Computed values

gas-phase dissociative electron attachment e⁻ + n-C5H12 → CH3CH2CHCH2CH3⁻ + H, parent molecule: pentane / CCSD(T)//ωB97X-D3(BJ) (remark: not checked against measurements) / thermochemical threshold energy at 0 K 4.19 eV
the aqueous cleavage of the Al-N bond of Al(OH)2(H2O)-NHAl(OH)2(H2O) (a cluster model of AlN) by Cl⁻, 3 further explicit waters, etchant at 1 mol/L, a path on which the metal first binds the new group / LC-ωPBE-D3(BJ)/SMD//B3LYP-D4 (remark: this method missed its lab check; includes the metal's uptake of water; the metal may hold too few waters; forms with a further bridge, which can be much lower, were left out) / Gibbs energy of the reactant complex relative to the separated reactants (25 °C) 0.5 kJ/mol / Gibbs energy of the intermediate relative to the separated reactants (with the bond whole and a new group other than water on the metal, 25 °C) 10.4 kJ/mol / Gibbs energy of the second transition state relative to the separated reactants (Al-N breaks, 25 °C) 56.7 kJ/mol / Gibbs energy of the product complex relative to the separated reactants (25 °C) -21.0 kJ/mol
amorphous InGaZnO4 of low density (4.75 g/cm³), O atom (bonded to 2 In, 1 Ga and 1 Zn; 3.32 Å from the defect) at interstitial H (charge -1; as a hydroxyl; nearest metals Zn at 2.6 Å, In at 2.7 Å, Ga at 2.7 Å, Zn at 2.8 Å and Ga at 2.9 Å) / DFT (r2SCAN) (remark: such values missed their lab check; a learned potential made the glass; metals trap two of the electrons, and in HSE06 such forms are almost never as stable as charge +1; includes a lasting rearrangement of the glass) / quadrupole coupling C_Q of ¹⁷O -2.21 MHz / field-gradient asymmetry η 0.59
isolated neutral P–Fe atom pair, lowest electronic state found, relative to the separate atoms / scalar-relativistic LDA (remark: not checked against measurements) / interaction energy (0.2 Å apart) 7462.4 eV / interaction energy (0.25 Å apart) 4750.1 eV / interaction energy (0.3 Å apart) 3103.2 eV / interaction energy (0.35 Å apart) 2101.6 eV / interaction energy (0.4 Å apart) 1470.6 eV / interaction energy (0.45 Å apart) 1054.9 eV
surface-bound Al(N(CH₃)₂)F₂ on NiAl (110), Al/Ni-terminated / r2SCAN+rVV10//rev-vdW-DF2 (remark: the same calculation in rev-vdW-DF2 missed its lab check) / adsorption energy (negative if bound) -2.60 eV / formation energy (against Al(s), CH4(g), NH3(g), HF(g) and H2(g)) -3.39 eV
slab model of the orthorhombic Pca21 Hf₀.₅Zr₀.₅O₂ (101) surface (free-standing, 8 cation layers), polar axis c, Hf and Zr in alternate planes, 1×2 cell, with 3 × (OH⁻ added on the positive face and H⁺ added on the negative face) per 74 Å² cell / LDA on r2SCAN+rVV10 geometries (remark: not checked against measurements) / energy of the crystal that it was cut from relative to the bulk monoclinic (P21/c) phase 43.3 meV per cation
isolated neutral Sr–Te atom pair, lowest electronic state found / scalar-relativistic r2SCAN / energy of the next electron configuration found above the lowest (0.3 Å apart) 0.30 eV / energy of the next electron configuration found above the lowest (0.35 Å apart) 0.75 eV / energy of the next electron configuration found above the lowest (0.4 Å apart) 0.47 eV / energy of the next electron configuration found above the lowest (0.5 Å apart) 0.52 eV / energy of the next electron configuration found above the lowest (0.6 Å apart) 0.48 eV / energy of the next electron configuration found above the lowest (0.7 Å apart) 0.82 eV
CH₂F₂ adsorbed at the bare (100) face of cubic TaN, distorted, coverage 0.65 per nm², intact / rev-vdW-DF2 (remark: the thin slab distorts; the surface is metastable, as it has a lower form) / shortest bond from adsorbate F to surface Ta 2.61 Å
gaseous Rh(PH3), name: (phosphine)rhodium / binary-encounter-Bethe (BEB) theory on Hartree-Fock orbitals with an ωB97M-V threshold (remark: not checked against measurements; Hartree-Fock's electronic state may differ from DFT's) / peak total electron-impact ionization cross section 11.6 Å² / electron energy at the peak of the ionization cross section 68 eV
the gas-phase dissociative electron attachment e⁻ + GeH(OH)2 → Ge(OH)2 + H⁻ / ωB97M-V//ωB97X-D3(BJ) (remark: not checked against measurements) / thermochemical threshold energy at 0 K 0.24 eV
fluorinated (10-10)-oriented wurtzite ZnO, fluorine areal density 11.9×10¹⁴ cm⁻², ligand transfer F* + BCl3 → Cl* + BFCl2, which hands Cl to a top Zn atom (originally bonded to 4 F and 1 O), 1.34 nm² cell / r2SCAN+rVV10 (remark: not checked against measurements; the surface is metastable, as it has a lower form) / adsorption energy before reaction (negative if bound) -1.18 eV / reaction energy (from the separated reactants to the separated products) -1.14 eV / reaction energy (from the separated reactants to the adsorbed products, before desorption) -1.57 eV / desorption energy of the gaseous product 0.43 eV
amorphous mixed oxide of indium, gallium and zinc in the atomic proportions 2:3:1, O atom (bonded to 1 In, 2 Ga and 1 Zn; 3.49 Å from the defect) at interstitial H (charge +1; as a hydroxyl; nearest metals Ga at 2.4 Å, Ga at 2.5 Å, Ga at 2.8 Å, Ga at 2.8 Å and In at 3.2 Å) / LAK on r2SCAN geometries (remark: such values missed their lab check; a learned potential made the glass; the sign means little, as η is near 1) / quadrupole coupling C_Q of ¹⁷O -3.50 MHz
gas-phase fragmentation of the LaH₂(OH)⁻ anion to H⁻ and neutral LaH(OH) / ωB97M-V//ωB97X-D3(BJ) (remark: not checked against measurements) / dissociation energy at 0 K 2.73 eV
a-Si₂N₂O surface with 1.7 NH₂ nm⁻², 3.4 OH nm⁻² and 3.4 NH nm⁻², reaction OH* + BuSH → SBu* + H2O (BuSH = butanethiol), 1.18 nm² cell, gas at 10 Pa / transition-state theory on optB88-vdW//r2SCAN+rVV10 (remark: r2SCAN+rVV10 missed its lab check on sticking probabilities; its edge-sharing tetrahedra may be unusually reactive; one patch of a glass that a learned potential made; the slab has a lower form; with estimated vibrations) / log10 of the rate constant of the reaction from the adsorbed state in s⁻¹ (250 °C) -4.0
clean TiC (100) facet, reaction MoCl5 → MoCl4* + Cl*, 1.21 nm² cell, gas at 10 Pa / transition-state theory on optB88-vdW//r2SCAN+rVV10 (remark: r2SCAN+rVV10 missed its lab check on sticking probabilities; the product can fall back, so it assumes a further step that takes 1 s) / log10 of the net rate per site in s⁻¹, ignoring competing reactions (150 °C) 1.3 / log10 of the net rate per site in s⁻¹, ignoring competing reactions (250 °C) 2.8 / log10 of the net rate per site in s⁻¹, ignoring competing reactions (350 °C) 2.5 / log10 of the net rate per site in s⁻¹, ignoring competing reactions (450 °C) 2.2
bare RuAl(110), Ta atom (bonded to 5 N, and to 2 Al of the surface) of intact adsorbed Ta(NMe2)5, coverage 1.00 per nm² / r2SCAN ΔSCF on r2SCAN+rVV10 geometries (remark: not checked against measurements; at best metastable, as a reacted form is lower; less sure for a transition metal in a compound) / core-level Ta 4f7/2 binding-energy shift (relative to Ta bonded to 5 N in gaseous Ta(NMe2)5, after adding the adsorbate-free surface's work function) -0.20 eV / initial-state part of the Ta 4f7/2 shift (relative to Ta bonded to 5 N in gaseous Ta(NMe2)5, after adding the adsorbate-free surface's work function) 2.23 eV / final-state (screening) part of the Ta 4f7/2 shift (relative to Ta bonded to 5 N in gaseous Ta(NMe2)5, after adding the adsorbate-free surface's work function) -2.43 eV
In-P bond oxidation in an aqueous medium with H₂O₂ as the oxidizing agent (InP represented by an In(OH)₂(H₂O)-PH₂ cluster), 3 further explicit waters, etchant at 1 mol/L, an alternative to the lowest path found, multistep oxidation / r2SCAN-D4/SMD//B3LYP-D4 (remark: this method missed its lab check; the metal has fewer neighbors than in many solids, so may react far more easily than its film; the metal may hold too few waters; ωB97M-V's barriers on metals are below measured ones) / Gibbs energy barrier at 25 °C (largest rise from the reactants or any minimum reached first) 87.0 kJ/mol
(110) surface of ZnF₂, ligand transfer F* + SiCl4 → Cl* + SiFCl3, which hands Cl to a top Zn atom (originally bonded to 5 F), 1.65 nm² cell / ωB97M-V//r2SCAN+rVV10 (remark: not checked against measurements) / adsorption energy before reaction (negative if bound) -0.76 eV / reaction energy (from the separated reactants to the separated products) -0.81 eV / reaction energy (from the separated reactants to the adsorbed products, before desorption) -1.01 eV / desorption energy of the gaseous product 0.20 eV
BMe3 adsorbed on bare W(110), coverage 0.88 per nm², intact / vdW-DF2 / shortest bond from adsorbate B to surface W 2.63 Å
O substituting for Sn in free-standing monolayer SnO / r2SCAN+rVV10 / most stable charge with Fermi level in mid gap -1 e
the gas-phase ion-pair formation e⁻ + SiCpH2 → SiH2⁺ + Cp⁻ + e⁻ / r2SCAN-D4//ωB97X-D3(BJ) (remark: not checked against measurements) / thermochemical threshold energy at 0 K 9.43 eV
CF adsorbed on the clean TiN(100) surface, coverage 0.86 per nm², intact / r2SCAN+rVV10 (remark: at best metastable, as a reacted form is lower in r2SCAN+rVV10) / net Bader charge on the adsorbate -0.34 e / work function change on adsorption 0.56 eV / magnitude of the adsorbate's Hirshfeld spin moment 0.00 μB
amorphous In-Ga-Zn oxide (In:Ga:Zn = 1:2:1), O atom (neighbours Ga at 1.87 Å (which has 5 O), Ga at 1.88 Å (5 O), Zn at 2.01 Å (5 O)), defect-free, quenched sample 1, 1 eV broadening, energy scale calibrated to ZnO's measured peak / r2SCAN with a full core hole (remark: such values missed their lab check; a learned potential made the glass) / peak energy of the O K-edge absorption (5th of 5 peaks) 545.6 eV
Cl atom transfer from adsorbed SiCl₂I to the Si-terminated Mo₃Si(110) surface, leaving SiClI* / r2SCAN+rVV10//rev-vdW-DF2 (remark: not checked against measurements) / reaction energy (each species adsorbed separately) 0.12 eV
intermediate of the gas-phase ligand exchange TiCpCl3 + BH3 → TiHCpCl2 + BH2Cl, singlet, with both the old and the new bonds / PBE0-D3(BJ)//ωB97X-D3(BJ) (remark: not checked against measurements) / enthalpy at 298 K relative to the separated reactants -66.5 kJ/mol
α-aluminum oxide, (Hᵢ + Si_Al) complex, charge -1, spin 1/2, about C3 symmetry, nucleus: Al with 6 O at 1.84 to 1.98 Å, 3.2 Å from the atom with the most spin, mean of 3 alike / hybrid DFT (HSE06) / net spin on the atom (in its Voronoi cell) 0.003 electrons / net s spin on the atom (in its PAW sphere) 0.001 electrons / net p spin on the atom (in its PAW sphere) 0.001 electrons / net d spin on the atom (in its PAW sphere) 0.001 electrons
ZrSiO4 (space group I41/amd), vacancy of O, charge -1, spin 1/2, about Cs symmetry, nucleus: O with 1 Si at 1.64 Å and 2 Zr at 2.11 to 2.25 Å, 2.25 Å from the atom with the most spin / r2SCAN on HSE06 geometries (remark: in a test radical the isotropic part was over 25% off the all-electron value) / isotropic ¹⁷O hyperfine coupling a -0.61 MHz / axial ¹⁷O hyperfine coupling b (A∥ = a + 2b) -1.68 MHz
cubic yttria (space group No. 206), (Hᵢ + F_O) complex, charge 0, atom: O with 4 Y at 2.19 to 2.35 Å, 4.6 Å from the defect / PBEsol ΔSCF on r2SCAN geometries (remark: such values missed their lab check) / core-level O 1s binding-energy shift (relative to the perfect crystal) 0.24 eV
stack of two antiparallel SnSe₂ monolayers slipping from the AbC AcB to the AbC BaC stacking sequence, sites lettered from the bottom, anions in capitals / rev-vdW-DF2 (remark: not checked against measurements; sensitive to the choice of valence shells) / interlayer binding energy 18.76 meV/Å² / sliding barrier 25.88 meV per unit cell / sliding barrier per area 2.028 meV/Å² / peak interlayer shear stress 461 MPa
clean (0001) surface of ruthenium, reaction CoCp(CO)2 → Co(C5H5)(CO)* + CO* (CoCp(CO)2 = dicarbonyl(cyclopentadienyl)cobalt) at a full inhibitor layer of butanethiol (bound by BuSH → C4H9S* + ½ H2; 5.7 per nm²), less one molecule per cell,, 1.57 nm² cell / r2SCAN+rVV10 (remark: not checked against measurements; the inhibitors move aside, over an unknown barrier; the top may be a constrained point on the way into the layer) / transition-state energy (relative to the separated reactants) 0.71 eV
otherwise H-passivated Si(001)-2×1 surface, reaction GeH3* → GeH* + H2(g) (elimination from an adsorbed fragment; the group's H leaves with one of its own H atoms) at the two atoms of one dimer (Si-GeH3 and Si-H), 2.36 nm² cell / transition-state theory on rev-vdW-DF2//r2SCAN+rVV10 (remark: not checked against measurements; a higher saddle may lie on the way; the surface rearranged as it relaxed) / log10 of the rate constant of crossing the barrier in s⁻¹ (400 °C) 2.2 / log10 of the rate constant of crossing the barrier in s⁻¹ (600 °C) 4.7 / log10 of the rate constant of crossing the barrier in s⁻¹ (800 °C) 6.3 / log10 of the rate constant of crossing the barrier in s⁻¹ (1000 °C) 7.4
Al₃Sc (scandium trialuminide) (space group No. 221), Sc-site Fe at the (111) superlattice intrinsic stacking fault, with a shift of 1/3[-1-12] / RPBE on r2SCAN geometries (remark: not checked against measurements; the reference site may not be converged) / segregation energy (on the site nearest the fault plane, negative if bound) -0.266 eV / segregation energy (on the lowest site near the fault, negative if bound) -0.267 eV